First-principles data

According to hybrid DFT (HSE06), InBi$_{3}$S$_{6}$ (space group R3m, no. 160) has a calculated E$_{g}$^dir of 1.46 eV. At the r²SCAN+rVV10 level, scheelite-type NaTcO4 (space group I41/a) shows a density ρ of 3.87 g/cm3, an energy above the lowest-energy combination of other phases of -150 meV/atom and a cohesive energy per atom of 4.99 eV per atom. According to PBEsol with the coupling to phonons, BaAgH3 (space group Pm-3m) has an electronic specific heat coefficient γ of 0.90 mJ/(mol K²). At the r²SCAN+rVV10 level, IrSCl (space group Pmmn) shows a calculated offset of the lowest direct gap above the band gap E$_{g}$ in a free-standing single layer of 0.03 eV, an isolated-layer ionization energy IE (work function if metallic) of 5.97 eV, a ΔE$_{vac}$ across an isolated layer of 0.00 eV, a calculated band gap increase from bulk to freestanding monolayer of 0.17 eV and an areal magnetization of an isolated monolayer of 0 μB per nm². According to r²SCAN+rVV10, NaCl-type ZrS has a ΔE$_{f}$ of -1.61 eV per atom. According to a learned potential, harmonic, on a structure that the potential relaxed and DFT didn't, Al$_{3}$Li$_{3}$B$_{4}$O$_{12}$ (space group I$\bar{4}$3d, no. 220) (element: Li) has a wavenumber of the lowest-lying q = 0 optical phonon computed with an ML potential (negative for an unstable mode) of 73 cm⁻¹, a highest Γ-point phonon frequency without LO-TO splitting (machine-learning potential) of 1431 cm⁻¹, a lowest phonon frequency at cell-doubling wavevectors from a machine-learning potential (negative if imaginary) of 56 cm⁻¹, a MLIP minimum phonon frequency ω$_{min}$ (negative if imaginary, otherwise 0) of 0 cm⁻¹, a phonon ω$_{max}$ (MLIP) of 1431 cm⁻¹ and an average phonon frequency from a machine-learning interatomic potential of 574 cm⁻¹. According to phonons at Γ and the response to a field (r²SCAN), TaTiInO$_{6}$ (space group Pc, no. 7) has a total (electronic + ionic) dielectric constant passed to AMSET of 25.5 and an effective polar-mode energy E$_{po}$ of 70 meV. According to hybrid DFT (HSE06), Sn$_{4}$Ga$_{2}$Sr (space group Cm, no. 8) has a V/N of 29.8 A^3/atom. According to DD-r²SCANH with spin-orbit coupling, TlZnCrO$_{5}$H (space group Pnma, no. 62) has a calculated band gap of 3.03 eV. At the DFT (r2SCAN) level, Ta$_{2}$SrCs$_{2}$O$_{7}$ (space group R$\bar{3}$m, no. 166) shows a ΔE$_{f}$ of -2.84 eV per atom. According to hybrid DFT (HSE06), PtSi$_{4}$As$_{2}$ (space group Cm, no. 8) has a calculated E$_{g}$^dir of 1.16 eV. At the DFT (r2SCAN) level, AcTaO4 (space group C2/c) shows a density ρ of 8.80 g/cm3, an energy above the lowest-energy combination of other phases of 25 meV/atom and a cohesive energy per atom of 7.31 eV per atom. According to vdW-DF-cx, SnSrS$_{2}$ (space group Pm, no. 6) has a density ρ of 4.35 g/cm3 and an energy above the lowest-energy combination of other phases of 10 meV/atom. According to DFT (r2SCAN), Al$_{2}$TlNaSe$_{4}$ (space group I422, no. 97) has an ion-clamped dielectric constant of 6.34. At the rev-vdW-DF2 level, TaInS$_{2}$ (space group P$\bar{6}$m2, no. 187) shows a V/N of 20.9 A^3/atom. At the DFT (r2SCAN) level, Li2MnWO6 (space group R3) shows a magnetic moment of 0.00 Bohr magnetons per atom. According to DFT (r2SCAN), NbNaO$_{2}$ (space group P6$_{3}$/mmc, no. 194) has an electron effective mass of 1.41 m_0. At the r²SCAN+rVV10 level, AuTlCl$_{4}$ (space group I4$_{1}$/a, no. 88) shows a min. optical phonon freq. (Γ point) of 25 cm⁻¹ and a highest zone-centre vibrational frequency including the LO shift of 350 cm⁻¹. According to r²SCAN+rVV10, Be$_{10}$P$_{2}$Se$_{7}$ (space group P3m1, no. 156) has a V/N of 16.2 A^3/atom. At the DFT (r2SCAN) level, Nb$_{2}$SnO$_{6}$ (space group C2/c, no. 15) shows a density ρ of 5.67 g/cm3, an energy above the lowest-energy combination of other phases of -29 meV/atom and a cohesive energy per atom of 6.27 eV per atom. According to DFT (r2SCAN), LuNaO$_{2}$ (space group R$\bar{3}$m, no. 166) has an ion-clamped dielectric constant of 3.42, a min. optical phonon freq. (Γ point) of 137 cm⁻¹ and a highest zone-centre vibrational frequency including the LO shift of 556 cm⁻¹. At the PBEsol with the coupling to phonons level, AlZn$_{6}$Li (space group Fm$\bar{3}$m, no. 225) shows an electronic specific heat coefficient γ of 8.04 mJ/(mol K²). At the hybrid DFT (HSE06) level, NaKSbF$_{7}$ (space group P3, no. 143) shows a calculated E$_{g}$^dir of 5.41 eV. According to the learned potential PET-MAD, at its own relaxed structure and not DFT's, NbCaO$_{2}$N (space group Cc, no. 9) has a volume after relaxation with a machine learning potential of 12.73 A^3/atom, a MLIP formation energy (MLIP-relaxed structures) of -2.528 eV per atom and a formation energy with respect to competing phases, with relaxations and energies from the same ML interatomic potential of 23 meV/atom. At the a learned potential, at 300 K with vibrations, on a structure that the potential relaxed and DFT didn't level, YSi (space group Pnma, no. 62) shows a vibrationally corrected equilibrium volume at 300 K (machine learning interatomic potential) of 24.37 A^3/atom. At the the learned potential PET-MAD, at its own relaxed structure and not DFT's level, In$_{2}$Tl$_{2}$Te$_{3}$ (space group R$\bar{3}$m, no. 166) shows a volume after relaxation with a machine learning potential of 37.26 A^3/atom, a MLIP formation energy (MLIP-relaxed structures) of -0.421 eV per atom and a formation energy with respect to competing phases, with relaxations and energies from the same ML interatomic potential of 28 meV/atom. According to DFT (r2SCAN), MgS$_{2}$C$_{2}$N$_{2}$ (space group Pm, no. 6) has a magnetic moment of 0.00 Bohr magnetons per atom. According to r²SCAN+rVV10, rock-salt ThC has a B$_{0}$ of 141 GPa. As measured, it has a bulk modulus of 109 GPa. According to DFT (r2SCAN), MoO$_{2}$Cl$_{2}$ (space group Cc, no. 9) has an ion-clamped dielectric constant of 3.98. According to DFT (r2SCAN), Ca (space group P6$_{3}$/mmc, no. 194) has a 300 K resistivity of 8-nm-wide square nanowires calculated with the r²SCAN functional of 20.8 μΩ·cm. At the hybrid DFT (HSE06) level, CaB$_{2}$C$_{2}$ (space group P4/mbm, no. 127) shows a calculated band gap of 0.00 eV. At the rev-vdW-DF2 level, Ca$_{3}$AsCl$_{3}$ (space group Pm$\bar{3}$m, no. 221) shows a density ρ of 2.69 g/cm3 and an energy above the lowest-energy combination of other phases of -22 meV/atom.